Formula	Symmetry	Functional	Resistivity times mean free path, ρλ (in the basal plane) [10⁻¹⁶ Ω m²]	Resistivity times mean free path, ρλ (along c) [10⁻¹⁶ Ω m²]	Poisson's ratio (Hill average)	Longitudinal speed of sound in a polycrystal [km/s]	Transverse speed of sound in a polycrystal [km/s]	Elastic Debye temperature [K]
LaNiZnGe2	I-4m2	GGA-PBEsol	19.11	22.60	0.301	4.718	2.517	321.3